cubic Pt12CrV3 (Im-3m) by DFT-LDA => volume per atom 14.2 Å3/atom
Pt8Ti, (100)-cut slab, slab thickness of about 8 Å by DFT-LDA => E_vac − E_F 5.62 eV
theta-aluminum oxide (C2/m), As dopant on an O site (site 1 of 3), 1 in every 36 substituted by DFT (r2SCAN) (remark: doubtful: the cell isn't fully relaxed) => computed largest gap near E_F 2.640 eV, computed occupied-unoccupied gap 0.808 eV [experiment: undoped Al2O3 (θ, C2/m): band gap 7.4 eV]
orthorhombic Pt2GeSi (Pmma), (100) surface plane, 7.3 Å thin film by DFT (PBEsol) => density of states within about 0.2 eV of the Fermi energy 0.275 states/eV per atom